Calculated properties

Formula, Symmetry, System, Theory, Remark, Result, measured
Ba₂MnSeO₆, P4/mmm, -, PBEsol, not the ground state, D(E) averaged from about 0.2 eV below to about 0.2 eV above EF 0.115 states/eV per atom; spin polarisation of the electronic states near the Fermi level 59.63 %; maximum local spin moment 2.741 μB, -
Zr₂Ir₂Al₃Ga, Cm, +3% (010) biaxial strain, PBEsol, -, D(E) averaged from about 0.2 eV below to about 0.2 eV above EF 0.438 states/eV per atom; strain energy per atom 16.25 meV atom⁻¹; ⟨σ∥⟩ (tension positive) 4.830 GPa, -
Ca₂IrAlO₆, C2/m, -, vdW-DF2, -, D(E) averaged from about 0.2 eV below to about 0.2 eV above EF 0.579 states/eV per atom; spin polarisation of the electronic states near the Fermi level -10.93 %; maximum local spin moment 0.464 μB, -
NbMo₄PtAl₂, Pm, -, r²SCAN, -, D(E) averaged from about 0.2 eV below to about 0.2 eV above EF 0.594 states/eV per atom, -
Ga5N2PAs2, R3m, -, PBEsol, -, D(E) averaged from about 0.2 eV below to about 0.2 eV above EF 0.059 states/eV per atom, -
CuAlOSe, P4/nmm, -, HSE06, -, D(E) averaged from about 0.2 eV below to about 0.2 eV above EF 0.108 states/eV per atom, -
hexagonal Pu₂O₃, -, -, SOGGA11, doubtful, D(E) averaged from about 0.2 eV below to about 0.2 eV above EF 1.831 states/eV per atom; spin polarisation of the electronic states near the Fermi level 100 %, -
Y₂WMoSi₂C, Cm, -, r²SCAN, -, D(E) averaged from about 0.2 eV below to about 0.2 eV above EF 0.240 states/eV per atom, -
Al4GaN4As, I-4m2, "+3% uniaxial strain along [001], other dimensions held", MVS, -, D(E) averaged from about 0.2 eV below to about 0.2 eV above EF 0.099 states/eV per atom, -
Y₂Ir₆B, Fm3̄m, +2% (001) biaxial strain, mTASK, -, D(E) averaged from about 0.2 eV below to about 0.2 eV above EF 0.413 states/eV per atom, -
AlB2-type TaB₂, P6/mmm, -, MVS, -, D(E) averaged from about 0.2 eV below to about 0.2 eV above EF 0.353 states/eV per atom; mean Fermi speed 8.449 10⁵ m/s, -
VNi, I4₁/amd, -, HSE06, -, D(E) averaged from about 0.2 eV below to about 0.2 eV above EF 0.419 states/eV per atom; spin polarisation of the electronic states near the Fermi level -4.63 %; maximum local spin moment 1.337 μB, -
Ta₄RhNi, I422, -, WC, -, D(E) averaged from about 0.2 eV below to about 0.2 eV above EF 0.854 states/eV per atom, -
VIr₄Pd₃, I4/mmm, -, PBEsol, -, D(E) averaged from about 0.2 eV below to about 0.2 eV above EF 0.894 states/eV per atom; Hill-averaged shear modulus GH 147.2 GPa; VRH-averaged elastic modulus E 378.3 GPa; C11 453.6 GPa; C12 226.3 GPa; C13 216.0 GPa, -
NaBi, P6₃/mmc, -, r²SCAN, doubtful, D(E) averaged from about 0.2 eV below to about 0.2 eV above EF 0.457 states/eV per atom, -
Hf2TiBi, Cmcm, -, PBEsol, -, D(E) averaged from about 0.2 eV below to about 0.2 eV above EF 1.078 states/eV per atom, -
MnRu, Pm-3m, -, MGGAC, -, D(E) averaged from about 0.2 eV below to about 0.2 eV above EF 0.487 states/eV per atom; mean Fermi speed 6.379 10⁵ m/s; spin polarisation of the electronic states near the Fermi level 55.22 %; maximum local spin moment 3.447 μB, -
Hf6PdGa2, P-62m, -, r²SCAN, -, D(E) averaged from about 0.2 eV below to about 0.2 eV above EF 0.802 states/eV per atom, -
SrAgPb, P6̄2m, -, LDA, -, D(E) averaged from about 0.2 eV below to about 0.2 eV above EF 0.448 states/eV per atom, -
PdCu₂Te₆, P3̄1m, -, LDA, -, D(E) averaged from about 0.2 eV below to about 0.2 eV above EF 0.545 states/eV per atom, -
Nb₂CoIr, Pmn2₁, -, LDA, -, D(E) averaged from about 0.2 eV below to about 0.2 eV above EF 0.647 states/eV per atom, -
Co₄PdPt₃, Cm, -, MS-B86bl, -, D(E) averaged from about 0.2 eV below to about 0.2 eV above EF 0.700 states/eV per atom; spin polarisation of the electronic states near the Fermi level -62.38 %; maximum local spin moment 2.108 μB, -
CdBiSeS, R3m, -, HSE06, -, D(E) averaged from about 0.2 eV below to about 0.2 eV above EF 0.489 states/eV per atom, -
MnFe2Si3, Cmmm, on the lattice of MnFe2Ge3, BEEF-vdW, -, D(E) averaged from about 0.2 eV below to about 0.2 eV above EF 0.627 states/eV per atom; spin polarisation of the electronic states near the Fermi level -53.58 %; maximum local spin moment 1.966 μB, -
MgTaRh₂, P4/mmm, -, HISS+SOC, -, D(E) averaged from about 0.2 eV below to about 0.2 eV above EF 0.342 states/eV per atom; mean Fermi speed 5.665 10⁵ m/s, -
Hf₂VSe₄Te₂, C2/m, under an applied pressure of 6 GPa, LDA, -, D(E) averaged from about 0.2 eV below to about 0.2 eV above EF 0.533 states/eV per atom; spin polarisation of the electronic states near the Fermi level 60.27 %; maximum local spin moment 1.478 μB, -
TlNa2AgO2, I4/mmm, -, PBEsol, -, D(E) averaged from about 0.2 eV below to about 0.2 eV above EF 0.053 states/eV per atom; Hill-averaged shear modulus GH 18.32 GPa; VRH-averaged elastic modulus E 48.68 GPa; C11 83.75 GPa; C12 17.14 GPa; C13 36.82 GPa, -
VPt₃, P6₃/mmc, (0001)-layered antiferromagnetic order, TASK, -, D(E) averaged from about 0.2 eV below to about 0.2 eV above EF 1.117 states/eV per atom; maximum local spin moment 1.882 μB, "VPt3 (phase not stated): ordered moment = 1 μB (for V, 1.7 K, atomically ordered)"
CuN₂, R3̄m, -, rev-vdW-DF2, -, D(E) averaged from about 0.2 eV below to about 0.2 eV above EF 0.331 states/eV per atom; mean Fermi speed 6.507 10⁵ m/s, -
ReB₃, R3̄m, -3% (0001) biaxial strain, LDA, -, D(E) averaged from about 0.2 eV below to about 0.2 eV above EF 0.270 states/eV per atom, -
Ca8Co, Fm-3m, -, SG4, doubtful, D(E) averaged from about 0.2 eV below to about 0.2 eV above EF 0.797 states/eV per atom, -
CaZn5As4, P-3m1, -, PBEsol, -, D(E) averaged from about 0.2 eV below to about 0.2 eV above EF 0.159 states/eV per atom, -